DFT results

a-Ga-Zn-O (cation ratio Ga:Zn = 2:1), metal atom (of those within 4 Å) whose 1s level changes most at interstitial H (charge +1) by r²SCAN (remark: such values missed their lab check; a learned potential made the glass; some sites include a lasting rearrangement of the glass) => size of the quadrupole coupling C_Q of ⁷¹Ga (highest of 19 sites where that is Ga) 32.5 MHz, scatter (1σ) of the size of the quadrupole coupling C_Q of ⁷¹Ga (over 19 sites where that is Ga) 6.4 MHz, size of the quadrupole coupling C_Q of ⁷¹Ga (mean over the 14 sites where it's bonded to 4 O) 18.2 MHz, size of the quadrupole coupling C_Q of ⁷¹Ga (mean over the 4 sites where it's bonded to 5 O) 18.1 MHz
the reaction HCOOH* → COOH* + H* on Mo(110) precovered with 7.1 CO per nm², 1.12 nm² cell by harmonic transition-state theory on r2SCAN+rVV10//rev-vdW-DF2 (remark: the same calculation in rev-vdW-DF2 missed its lab check on clean surfaces' barriers; the barrier may be too high, as the path starts above the reactants' lowest state; any barrier to entering the layer is left out) => log10 of the reaction probability per collision from the gas (300 °C, if the layer doesn't block it) 0.0
gaseous Ti(CH3)2CpI by ωB97X-D3(BJ) => dipole moment 3.32 D
first transition state for Cd–Te bond cleavage in Cd(OH)(H2O)2-TeH (CdTe cluster model) by HCl in water, 3 further explicit waters, etchant at 1 mol/L, its parts already together, a path on which the metal first binds the new group; at this point: Cd-Cl forms by ωB97M-V/SMD//B3LYP-D4 => Cd-Te Wiberg bond order (bond to the leaving group) 0.42, intrinsic atomic orbital charge on the central Cd 1.43 e, intrinsic atomic orbital charge on the leaving Te -0.64 e, Cd-Cl Wiberg bond order (forming bond) 0.07
RuAl [Pm-3m, No. 221], calcium substituting for aluminum (CaAl) by PBEsol on r2SCAN geometries (remark: not checked against measurements) => solution energy (against bulk Ca and bulk Al) 3.51 eV
zinc-blende SiGe, complex of gallium substituting for silicon and gallium substituting for silicon (GaSi–GaSi), an ordered alloy, charge -1, spin 1/2, about C2v symmetry, nucleus: Si with 4 Ge at 2.40 Å, 6.05 Å from the atom with the most spin, mean of 2 alike by DD-PBE0 on HSE06 geometries (remark: the cell is far too small for this state; the isotropic part lacks core polarization) => isotropic ²⁹Si hyperfine coupling a -3.87 MHz, axial ²⁹Si hyperfine coupling b (A∥ = a + 2b) -3.09 MHz
I adsorbed on clean Rh(100), coverage 13.9 nm⁻², 1.15 nm^2 surface supercell by r2SCAN+rVV10 (remark: a rebuilt layer, which a real surface needn't reach; from a provisional projection; its electronic state is in doubt; r2SCAN+rVV10's magnetism here may be an artefact) => mean I-Rh ICOHP (added I bonded to 1 Rh) -2.31 eV, mean I-Rh bond order ICOBI (added I bonded to 1 Rh) 0.47
a-Ga-Zn-O (cation ratio Ga:Zn = 1:2), Zn atom (bonded to 4 O; 2.56 Å from the defect) at interstitial H (charge -1; as a hydroxyl; nearest metals Zn at 2.4 Å, Zn at 2.6 Å, Zn at 2.6 Å, Zn at 2.6 Å and Zn at 2.7 Å) by LAK on r2SCAN geometries (remark: such values missed their lab check; a learned potential made the glass; metals trap two of the electrons, and in HSE06 such forms are almost never as stable as charge +1; includes a lasting rearrangement of the glass; the sign means little, as η is near 1) => quadrupole coupling C_Q of ⁶⁷Zn -25.1 MHz
V2N [P-31m, No. 162], solute Ti atoms, chemical-potential range limited by precipitation of the pure elements or by vacancies forming spontaneously, without other compounds as competing phases by r²SCAN (remark: this method missed its lab check; this route is in doubt) => equilibrium activation energy of diffusion by V vacancies, from its most stable site (V-rich) 5.31 eV, equilibrium activation energy of diffusion by V vacancies, from its most stable site (N-rich) 3.67 eV
Ru [P6_3/mmc, No. 194], interstitial H paired with interstitial O, 96-site supercell, pair separation 3.21 Å, 1 common host neighbor, H coordinated by 6 Ru and O by 4 Ru by r²SCAN => change in the relaxation volume on pairing 0.0 Å³, largest displacement of a host atom 0.38 Å, Bader charge of H -0.20 e, shortest H-Ru distance 1.87 Å, Bader charge of O -0.96 e, shortest O-Ru distance 1.87 Å
the aqueous oxidation of the Si-Si bond of Si(SiH3)F2-SiH3 (a cluster model of silicon) by H2O2, no further explicit waters, etchant at 1 mol/L, one-step oxidation by ωB97M-V/SMD//B3LYP-D4 (remark: this method missed its lab check; the change with temperature is unreliable; a closed shell was kept, though an open one is lower; probably too high, as this functional overestimates saddles with a long O-O bond) => Gibbs energy barrier at 80 °C (largest rise from the reactants or any minimum reached first) 145.0 kJ/mol, log10 of the Eyring rate per bond in s⁻¹ (80 °C, 1 mol/L of etchant) -8.6
4H-SiC, aluminum substituting for carbon (AlC), h configuration on the C sublattice, M(q = 0) = 1 μ_B, M(q = -1) = 0 μ_B, with the q = -1 state metastable by DD-r2SCAN (remark: the same atoms are lower as another defect; such values missed their lab check) => vertical emission energy if radiative (electron capture at charge 0) 1.11 eV, vertical photoionization energy (electron release from charge -1) 1.85 eV, vertical emission energy if radiative (hole capture at charge -1) 1.65 eV, vertical photoionization energy (hole release from charge 0) 2.39 eV
wurtzite GaN [P6_3mc, No. 186], complex of interstitial fluorine and germanium substituting for gallium (F_i–Ge_Ga), charge +1, spin 1/2, about C1 symmetry, nucleus: Ga with 4 N at 1.89 to 1.95 Å, 1.89 Å from the atom with the most spin by r2SCAN on HSE06 geometries (remark: this charge is never the stable one; the isotropic part lacks core polarization; in a test radical the isotropic part was over 25% off the all-electron value) => isotropic ⁶⁹Ga hyperfine coupling a -108 MHz, axial ⁶⁹Ga hyperfine coupling b (A∥ = a + 2b) 1.56 MHz
SiGe (F-43m) with Zn on 3.12% of the Ge sites (7.3×10²⁰ cm⁻³), ordered alloy, periodic array of neutral dopants, at the undoped r2SCAN lattice, no spin-orbit coupling by r²SCAN (remark: not checked against measurements) => shift on doping of the lowest level into which the valence band edge splits -0.673 eV, spectral weight of the lowest level into which the valence band edge splits 13 %, shift on doping of the second-lowest level into which the valence band edge splits 0.251 eV, spectral weight of the second-lowest level into which the valence band edge splits 85 %
TiAl [P4/mmm, No. 123], interstitial bromine (Br_i), bromine in its most stable position, adjacent to 2 Al and 4 Ti, off-site displacement of host Al, uptake from HBr with H2 evolution by RPBE on rescaled r2SCAN geometries (remark: not checked against measurements; run without spin, though r2SCAN would give the crystal moments) => solution energy (without zero-point energy) 4.43 eV, solution energy (with zero-point energy from r2SCAN) 4.45 eV
Se atom replacing the N of an N dangling bond backed by two Si, near the Si3N4 interface on polar GaN faces, depth 5.4 Å in a-Si3N4 from interface 1 with the Ga face (0001) of GaN by HSE06 (remark: one site in one model; this method missed its lab check) => isotropic Se-77 hyperfine coupling of the atom with the most spin (charge state +1) 203.9 MHz
2nd TS of Si-N scission in SiCN wet etching (etchant H3PO4, water solvent, cluster model SiF3-N(CH3)SiH3), 3 further explicit waters, etchant at 1 mol/L, associative path; at this point: H transfer by B3LYP-D4/C-PCM => Si-N distance (bond to the leaving group) 1.799 Å, magnitude of the imaginary frequency 987 cm-1
amorphous In-Ga oxide (In:Ga = 3:1), In atom (bonded to 6 O; to 5 O without the defect; 3.76 Å from the defect) at interstitial H (charge -1; as H on metal; nearest metals Ga at 1.6 Å, In at 2.4 Å, In at 3.1 Å, In at 3.3 Å and Ga at 3.6 Å) by r²SCAN (remark: such values missed their lab check, which had only other elements; a learned potential made the glass; usually not the lowest form at this charge; includes a lasting rearrangement of the glass) => quadrupole coupling C_Q of ¹¹⁵In 227 MHz, field-gradient asymmetry η 0.75
GaAs (F-43m) with Ca on 1.56% of the Ga sites (3.4×10²⁰ cm⁻³), periodic array of neutral dopants, at the undoped r2SCAN lattice, no spin-orbit coupling by r²SCAN (remark: not checked against measurements) => energy of the conduction valley at L relative to the band edge (undoped host) 0.410 eV, change on doping in the energy of the conduction valley at L relative to the band edge 0.000 eV
single aluminum vacancy near the interface of fully strained Al0.25Ga0.75N on (0001)-oriented GaN, 4.2 Å into Al0.25Ga0.75N off interface 1, where GaN presents its Ga face (0001) to Al0.25Ga0.75N, 4×N coordination by HISS (remark: one site in one model; the same calculation in HSE06 missed its lab check) => transition level above valence band of GaN (0/-1) 1.71 eV, transition level above valence band of GaN (-1/-2) 2.25 eV, transition level above valence band of GaN (-2/-3) 2.61 eV
XeF2 adsorbed on Si(111)-(1×1)-Cl with monolayer Cl termination of the top Si atoms, adsorbed without dissociation, 0.87/nm² by r2SCAN+rVV10 (remark: not checked against measurements; at best metastable, as a reacted form is lower in r2SCAN+rVV10) => adsorption energy (negative if bound) -0.22 eV
free-standing monolayer 1H-MoS2 with one Nb_Mo substitutional defect and one adsorbed Pb atom, at the energy maximum along the penetration reaction coordinate by r2SCAN+rVV10 => distance from the sheet's mid-plane 0.00 Å, Bader charge of Pb 0.63 e, Hirshfeld moment of Pb 0.03 μB, net spin moment 1 μB, shortest Pb-S distance 2.44 Å, shortest Pb-Mo distance 2.46 Å
tetragonal SrTiO3 [I4/mcm], Mg on Ti's site next to interstitial H, charge 0, spin 1/2, about C1 symmetry, nucleus: H with 1 O at 0.97 Å, 1 Mg at 2.00 Å and 2 Sr at 2.43 to 2.44 Å, part of the defect, 2.69 Å from the atom with the most spin by HSE06 (remark: this charge is never the stable one; some of the distortion may be the host's own) => principal ¹H hyperfine value (smallest in size) -2.03 MHz, principal ¹H hyperfine value (middle in size) -3.34 MHz, principal ¹H hyperfine value (largest in size) 5.90 MHz
reaction TiF4* + Si* → TiF3* + SiF* on Si/Ti-terminated C54-TiSi2(131) (axes a < b < c) by harmonic transition-state theory on rev-vdW-DF2 (remark: this method missed its lab check on barriers) => log10 of the forward rate constant in s⁻¹ (200 °C, per site at unit coverages) 2.8, log10 of the forward rate constant in s⁻¹ (300 °C, per site at unit coverages) 4.6, log10 of the forward rate constant in s⁻¹ (400 °C, per site at unit coverages) 5.8, log10 of the backward rate constant in s⁻¹ (300 °C, per site at unit coverages) 4.7
β-Si3N4(0001) with 6.0 NH2 and 6.0 NH per nm², after adding 1.3 HF per nm², recoil ejection of HF from the surface, E_recoil = 1.511 eV applied to HF as a whole along the outward surface normal, no covalent bond to the surface, F 0.94 Å below the topmost atom, 1.50 nm² surface cell, 0 K, one trajectory by r2SCAN molecular dynamics (remark: may be off, as the trajectory didn't conserve energy well) => largest displacement in the slab (as the HF comes clear) 1.49 Å
MoBr4 on the Si-terminated (112) surface of tetragonal MoSi2 bearing 4.0 N(CH3)2 species per nm², cell cross-section 1.24 nm^2 by RPBE//rev-vdW-DF2 (remark: the same calculation in rev-vdW-DF2 missed its lab check on clean surfaces; an adsorbed state may be short-lived; it may split as it lands; it binds differently on the clean surface) => change in adsorption energy from the clean surface (positive if weaker) 1.80 eV
interstitial oxygen in low-density amorphous InGaZnO4 (5.24 g/cm³), at a site where it rests at charge 0 as a peroxide ion, with O bonded to Ga at 1.93 Å, Zn at 2.25 Å, In at 2.48 Å, and O bonded to Zn at 2.11 Å, In at 2.15 Å, Zn at 2.38 Å by HSE06 (remark: a learned potential made the glass; not checked against measurements, and a related check on crystals missed; a single hole may be bound too weakly; one site in one model; includes a lasting rearrangement of the glass; a lower form of another sort isn't counted) => transition level below conduction band (-1/-2) 1.74 eV, transition level above valence band (-1/-2) 0.92 eV
amorphous In-Ga-Zn-O (In:Ga:Zn = 5:1:6), O atom (of a hydroxyl; neighbours Zn at 2.03 Å (which has 4 O), In at 2.28 Å (5 O), In at 2.28 Å (5 O); H at 0.986 Å; 0.99 Å from the defect) at an O vacancy holding two H (charge 0; as one H on metal and a hydroxyl; the missing O was bonded to 2 In and 1 Ga; nearest metals Ga at 1.9 Å, In at 2.3 Å, In at 2.5 Å, Zn at 3.2 Å and Zn at 3.8 Å) by HSE06 on r2SCAN geometries (remark: such values missed their lab check; a learned potential made the glass; it may ionize in a larger cell) => quadrupole coupling C_Q of ¹⁷O -4.91 MHz, field-gradient asymmetry η 0.20
wurtzite-structured Al0.86Sc0.14N(0001) thin film with titanium (0001) top and bottom electrodes shorted together, single-domain film of 8 cation layers, zigzag-chain ordering of the minority cation, hcp Ti coherently strained to the film by TASK on r2SCAN+rVV10 geometries (remark: the same calculation in r2SCAN+rVV10 missed its lab check; an interface reacted; includes any change in the interface's bonding) => change in the electron barrier on polarization switching (pointing away from the electrode minus toward it) -1.22 eV
theta-Al2O3 [C2/m, No. 12], complex of an oxygen monovacancy and an oxygen monovacancy (VO–VO), charge -1, spin 1/2, on the O site with 3 Al at a mean 1.83 Å and the O site with 3 Al at a mean 1.79 Å, about C1 symmetry, nucleus: Al with 3 O at 1.79 to 1.84 Å, 3.15 Å from the atom with the most spin by HSE06 => quadrupole coupling eQVzz/h of ²⁷Al 12.3 MHz, field-gradient asymmetry η 0.87, net spin on the atom (in its Voronoi cell) 0.137 electrons, net s spin on the atom (in its PAW sphere) 0.036 electrons, net p spin on the atom (in its PAW sphere) 0.031 electrons, net d spin on the atom (in its PAW sphere) 0.008 electrons
interstitial H near the interface of orthorhombic Hf0.5Zr0.5O2(100) on amorphous Al2O3, 0.9 Å into the orthorhombic Hf0.5Zr0.5O2 from interface 2, bonded to 1 O at charge +1, bonded to 1 Al + 1 Hf + 1 Zr at charge -1, Fermi level at the VBM of orthorhombic Hf0.5Zr0.5O2, against H2 molecules by r²SCAN (remark: one site in one model; not checked against measurements) => formation energy (charge +1) -1.89 eV, formation energy (charge -1) 3.84 eV
C [Fd-3m], Al on C's site next to a vacancy of C, charge -2, spin 1/2, about C2h symmetry, nucleus: C with 4 C at 1.52 to 1.55 Å, 1.52 Å from the atom with the most spin, mean of 4 alike by PBEsol on HSE06 geometries (remark: not a gapped ground state in this method) => isotropic ¹³C hyperfine coupling a -4.57 MHz, axial ¹³C hyperfine coupling b (A∥ = a + 2b) 0.48 MHz, net spin on the atom (in its Voronoi cell) 0.001 electrons